Simulation summary

1. GaAlBi2 [R3m]: r2SCAN+rVV10 percentage change in lattice constant a for a volume change of 1% 0.33, percent c-axis strain at 1% volumetric strain 0.33
2. Ba4Cu2O7 [P21/c]: DFT (r2SCAN) mean on-site force constant Φ_ii of Ba 111 N/m, mean on-site force constant Φ_ii of Cu 327 N/m, mean on-site force constant Φ_ii of O 130 N/m
3. Cs2NaErF6 [Fm-3m], hole carriers: r2SCAN+SOC (remark: The holes are so heavy that they may hop rather than move in bands, which the calculation assumes) S at carrier concentration 1e+18 cm⁻³ and T = 300 K 850 μV/K, S at carrier concentration 1e+19 cm⁻³ and T = 300 K 652 μV/K, S at carrier concentration 1e+20 cm⁻³ and T = 300 K 454 μV/K, S at carrier concentration 1e+21 cm⁻³ and T = 300 K 262 μV/K
4. Hg3VS2F6 [C2/m], at 300 K: r2SCAN+U+rVV10 50% thermal conductivity accumulation frequency 30 1/cm, 90% thermal conductivity accumulation frequency 109 1/cm
5. MgO [Fm-3m]: DFT (r2SCAN) 1D u_rms(Mg) at 298 K 0.062 Å, 1D u_rms(O) at 298 K 0.062 Å
6. B1 SrSe: r2SCAN+rVV10 and r2SCAN mean polar LO phonon energy 26 meV
7. MgGaAlSe4 [I-4]: r2SCAN+rVV10 V/N 25 Å3/atom
8. ZnMoN2 [P6_3mc]: DFT (r2SCAN) enthalpy of formation -0.4 eV/atom
9. BaNiGe [Pnma]: DFT (r2SCAN) critical temperature T_c (Coulomb pseudopotential μ* = 0.10) 1.7 K, critical temperature T_c (Coulomb pseudopotential μ* = 0.16) 0.55 K
10. Sc2SiO5 [I4_1/amd], electron transport: r2SCAN+SOC S at carrier concentration 1e+18 cm⁻³ and T = 600 K -556 μV/K, S at carrier concentration 1e+19 cm⁻³ and T = 600 K -359 μV/K, S at carrier concentration 1e+20 cm⁻³ and T = 600 K -174 μV/K, S at carrier concentration 1e+21 cm⁻³ and T = 600 K -51 μV/K
11. Lu2TiO5 [C2/c], electron transport: r2SCAN+SOC S at carrier concentration 1e+18 cm⁻³ and T = 300 K -723 μV/K, S at carrier concentration 1e+19 cm⁻³ and T = 300 K -525 μV/K, S at carrier concentration 1e+20 cm⁻³ and T = 300 K -327 μV/K, S at carrier concentration 1e+21 cm⁻³ and T = 300 K -136 μV/K
12. YSc3O6 [P2_1/m]: DFT (r2SCAN) (remark: without LO-TO splitting) highest optical phonon frequency at Γ 681 1/cm
13. Na2Ca3Al2F14 [I213]: DFT (r2SCAN) mean on-site force constant Φ_ii of Na 52 N/m, mean on-site force constant Φ_ii of Ca 145 N/m, mean on-site force constant Φ_ii of Al 411 N/m, mean on-site force constant Φ_ii of F 130 N/m
14. CuN3 [I4_1/amd], hole carriers: HSE06+SOC maximum power factor divided by relaxation time at 600 K with a Seebeck coefficient magnitude of at least 100 μV/K 22 ×10¹⁰ W/(m K² s)
15. InSe2 [C2/m], electron transport: HSE06+SOC S at carrier concentration 1e+18 cm⁻³ and T = 600 K -395 μV/K, S at carrier concentration 1e+19 cm⁻³ and T = 600 K -211 μV/K, S at carrier concentration 1e+20 cm⁻³ and T = 600 K -120 μV/K, S at carrier concentration 1e+21 cm⁻³ and T = 600 K -74 μV/K
16. Bi12TiO20 [I23]: DFT (r2SCAN) mean vibrational wavenumber of the Bi sublattice 103 1/cm, mean vibrational wavenumber of the Ti sublattice 362 1/cm, mean vibrational wavenumber of the O sublattice 362 1/cm